First-principles data

Within r2SCAN+U, CaFeZrNbO7 (No. 15) is found to have a nearest-neighbour bond length d(Fe–O) of 1.86 Å, a nearest-neighbour bond length d(Nb–O) of 1.89 Å, a nearest-neighbour bond length d(Zr–O) of 2.05 Å and a nearest-neighbour bond length d(Ca–O) of 2.40 Å. Within DFT (r2SCAN), Y2NiCu3Al4 (No. 115) is found to have a nearest-neighbour bond length d(Cu–Al) of 2.39 Å, a nearest-neighbour bond length d(Ni–Al) of 2.39 Å and a nearest-neighbour bond length d(Y–Cu) of 3.15 Å. modified pyrochlore RbFe2F6 was studied in r2SCAN+U, where its nearest-neighbour bond length d(Fe–F) equals 1.92 Å and its nearest-neighbour bond length d(Rb–F) equals 2.90 Å. Within DFT (r2SCAN), LaNiGe2 (Cmcm) is found to have a nearest-neighbour bond length d(Ni–Ge) of 2.36 Å and a nearest-neighbour bond length d(La–Ge) of 3.19 Å. ScMoO2 (No. 15) was studied in r2SCAN+U, where its nearest-neighbour bond length d(Sc–O) equals 2.11 Å and its nearest-neighbour bond length d(Mo–O) equals 2.13 Å. Cs3Ce2AgSe6 (No. 12) was studied in r2SCAN+rVV10, where its nearest-neighbour bond length d(Ce–Se) equals 2.86 Å, its nearest-neighbour bond length d(Ag–Se) equals 2.92 Å and its nearest-neighbour bond length d(Cs–Se) equals 3.54 Å. NiCoP2S6 (C2) was studied in r2SCAN+rVV10, where its nearest-neighbour bond length d(P–S) equals 2.04 Å, its nearest-neighbour bond length d(Ni–S) equals 2.44 Å and its nearest-neighbour bond length d(Co–S) equals 2.48 Å. Mg4PdSn2 (Cmmm) was studied in DFT (r2SCAN), where its nearest-neighbour bond length d(Mg–Pd) equals 2.84 Å and its nearest-neighbour bond length d(Mg–Sn) equals 2.91 Å. Within r2SCAN+rVV10, HgInBr (No. 129) is found to have a dNN(Hg–Hg) of 3.04 Å and a nearest-neighbour bond length d(In–Br) of 3.07 Å. Within r2SCAN+rVV10, Cs2CaZnBi2 (No. 72) is found to have a nearest-neighbour bond length d(Zn–Bi) of 2.90 Å, a nearest-neighbour bond length d(Ca–Bi) of 3.17 Å and a nearest-neighbour bond length d(Cs–Bi) of 3.70 Å. Ca3Pb5Br16 (Cm) was studied in r2SCAN+rVV10, where its nearest-neighbour bond length d(Ca–Br) equals 2.88 Å and its nearest-neighbour bond length d(Pb–Br) equals 2.99 Å. Cs2Li2CeSe4 (No. 12) was studied in r2SCAN+rVV10, where its nearest-neighbour bond length d(Li–Se) equals 2.54 Å, its nearest-neighbour bond length d(Ce–Se) equals 2.84 Å and its nearest-neighbour bond length d(Cs–Se) equals 3.64 Å. Within DFT (r2SCAN), LaPd6Te2 (No. 107) is found to have a nearest-neighbour bond length d(Pd–Te) of 2.59 Å and a nearest-neighbour bond length d(La–Pd) of 2.95 Å. orthorhombic barium lead oxide was studied in DFT (r2SCAN), where its nearest-neighbour bond length d(Pb–O) equals 2.17 Å and its nearest-neighbour bond length d(Ba–O) equals 2.69 Å. Within DFT (r2SCAN), Ca2PdAg3 (Cm) is found to have a nearest-neighbour bond length d(Pd–Ag) of 2.67 Å, a dNN(Ag–Ag) of 2.72 Å, a nearest-neighbour bond length d(Ca–Pd) of 3.07 Å and a nearest-neighbour bond length d(Ca–Ag) of 3.10 Å. K3H2Br (No. 164) was studied in r2SCAN+rVV10, where its nearest-neighbour bond length d(K–H) equals 2.89 Å and its nearest-neighbour bond length d(K–Br) equals 3.20 Å.